With DFT-PBEsol, we obtain for HfWCN (space group #123) an electronic density of states near the Fermi level (within about 0.2 eV) of 0.397 states/eV per atom and a ⟨vF⟩ of 7.361 10⁵ m/s.